First-principles data

marcasite-type ruthenium dinitride by HSE12 => density of electronic states g(E) within roughly 0.4 eV on either side of the Fermi level 0.202 states/eV per atom
monoclinic Rh5NbZr6 (space group C2/m), Mn atom occupying a Zr lattice site (next to 2 Nb and 6 Rh), 1-in-12 replacement by r2SCAN => density of electronic states g(E) within roughly 0.4 eV on either side of the Fermi level 0.682 states/eV per atom, spin polarisation near the Fermi level 7.39 %, M_tot per cell 4.682 μB, max. atomic spin moment m_s 4.146 μB
monoclinic AuK5Cl4(010) surface (space group C2/m), slab thickness = 8.9 Å by LDA => calculated direct band gap 3.127 eV
In2AlN2As (space group Imm2) by rev-vdW-DF2 => calculated E_gap 0.00 eV
triclinic bismuth orthoniobate, Hf atom occupying a Nb lattice site (site 2 of 2), 1-in-4 replacement by optPBE-vdW (remark: doubtful: it includes the strain energy of another functional's geometry) => substitution energy -0.23 eV
rhombohedral PtIr3(11-20) surface (space group R-3m), slab thickness = 6.8 Å by r2SCAN+rVV10 => calculated E_gap 0.00 eV
PtAg4 (space group R-3m), Au substituting for Ag (next to 12 Ag), 1 in 28 by r2SCAN+SOC (remark: doubtful: it includes the strain energy of another functional's geometry) => substitution energy -0.23 eV
trigonal Pt7Rh2(10-10) surface (space group P-31m), slab thickness = 8.2 Å by r2SCAN => density of electronic states g(E) within roughly 0.2 eV on either side of the Fermi level 1.814 states/eV per atom
trigonal Ga2ZnSc3 (space group P-3m1), Pb atom occupying a Ga lattice site (site 2 of 3), 1-in-12 replacement by LDA => density of electronic states g(E) within roughly 0.4 eV on either side of the Fermi level 0.599 states/eV per atom
monoclinic Pb2CN2BrCl (space group Cm) by PBEsol => orientationally averaged electronic relative permittivity ε_r,∞ 5.616, orientationally averaged refractive index in the long-wavelength limit 2.370
tetragonal PdIrY2C (space group P4/mmm) by SCAN => density of electronic states g(E) within roughly 0.4 eV on either side of the Fermi level 0.388 states/eV per atom
Hf3ZrC2Sn2 (space group P3m1), neutral C vacancy (next to 6 Hf), 32-atom cell by r2SCAN => average nearest-neighbor outward relaxation at the defect site 0.061 angstrom, maximum atomic displacement in the host lattice 0.063 angstrom